Computed values

Q: What does TASK give for V_O near the SiO₂/relaxed Si₀.₂₅Ge₀.₇₅(001) interface (2.9 Å from interface 2 in a-SiO₂, coordinated by 2 Si) (remark: one site in one model; shallow levels aren't counted)?
A: The stable charge across the gap of Si0.25Ge0.75 is 0.00 e.